compound; symmetry; method; result
BaCoAl4Si2; P4/mmm; r²SCAN; "barium 5d density of states at the Fermi energy per eV per barium atom 0.18; cobalt 3d density of states at the Fermi energy per eV per cobalt atom 0.34; aluminum 3p density of states at the Fermi energy per eV per aluminum atom 0.26; silicon 3p density of states at the Fermi energy per eV per silicon atom 0.22"
HfTiAgAu; P4mm, no. 99; r²SCAN; "hafnium 5d density of states at the Fermi energy per eV per hafnium atom 0.55; titanium 3d density of states at the Fermi energy per eV per titanium atom 0.89; silver 4d density of states at the Fermi energy per eV per silver atom 0.035; gold 5d density of states at the Fermi energy per eV per gold atom 0.045"
LaCr2P2; I4/mmm, no. 139; r²SCAN; "lanthanum 5d density of states at the Fermi energy per eV per lanthanum atom 0.72; lanthanum 4f density of states at the Fermi energy per eV per lanthanum atom 0.078; chromium 3d density of states at the Fermi energy per eV per chromium atom 0.55; phosphorus 3p density of states at the Fermi energy per eV per phosphorus atom 0.19"
Ca2SiN2; Cmce, no. 64; r²SCAN; "calcium 3d density of states at the Fermi energy per eV per calcium atom 0.025; silicon 3p density of states at the Fermi energy per eV per silicon atom 0.070; nitrogen 2p density of states at the Fermi energy per eV per nitrogen atom 0.034"
ScRhCuIn; F-43m, no. 216; r²SCAN; "scandium 3d density of states at the Fermi energy per eV per scandium atom 0.66; rhodium 4d density of states at the Fermi energy per eV per rhodium atom 0.56; copper 3d density of states at the Fermi energy per eV per copper atom 0.13; indium 5s density of states at the Fermi energy per eV per indium atom 0.054; indium 5p density of states at the Fermi energy per eV per indium atom 0.51"
Ti5Mn4Ir; P4/mmm, no. 123; r²SCAN; "titanium 3d density of states at the Fermi energy per eV per titanium atom 0.43; manganese 3d density of states at the Fermi energy per eV per manganese atom 0.84; iridium 5d density of states at the Fermi energy per eV per iridium atom 0.13"
Y2InSn2; P4/mbm, no. 127; r²SCAN; "yttrium 4d density of states at the Fermi energy per eV per yttrium atom 0.64; indium 5s density of states at the Fermi energy per eV per indium atom 0.23; indium 5p density of states at the Fermi energy per eV per indium atom 0.23; tin 5s density of states at the Fermi energy per eV per tin atom 0.047; tin 5p density of states at the Fermi energy per eV per tin atom 0.23"
NiRh6Pt; P4/mmm, no. 123; r²SCAN; "nickel 3d density of states at the Fermi energy per eV per nickel atom 0.88; rhodium 4d density of states at the Fermi energy per eV per rhodium atom 1.19; platinum 5d density of states at the Fermi energy per eV per platinum atom 0.95"
Sr2AgSn8; P4/mmm; r²SCAN; "strontium 4d density of states at the Fermi energy per eV per strontium atom 0.28; silver 4d density of states at the Fermi energy per eV per silver atom 0.11; tin 5s density of states at the Fermi energy per eV per tin atom 0.084; tin 5p density of states at the Fermi energy per eV per tin atom 0.44"
BaTiPt; P4/nmm, no. 129; r²SCAN; "barium 5d density of states at the Fermi energy per eV per barium atom 1.19; titanium 3d density of states at the Fermi energy per eV per titanium atom 1.74; platinum 5d density of states at the Fermi energy per eV per platinum atom 0.19"
La2Rh3CuAs4; P-4m2; r²SCAN; "lanthanum 5d density of states at the Fermi energy per eV per lanthanum atom 0.39; lanthanum 4f density of states at the Fermi energy per eV per lanthanum atom 0.089; rhodium 4d density of states at the Fermi energy per eV per rhodium atom 0.52; copper 3d density of states at the Fermi energy per eV per copper atom 0.12; arsenic 4s density of states at the Fermi energy per eV per arsenic atom 0.040; arsenic 4p density of states at the Fermi energy per eV per arsenic atom 0.29"
Ca3Ni2Si4; C2/m, no. 12; r²SCAN; "calcium 3d density of states at the Fermi energy per eV per calcium atom 0.23; nickel 3d density of states at the Fermi energy per eV per nickel atom 0.39; silicon 3p density of states at the Fermi energy per eV per silicon atom 0.29"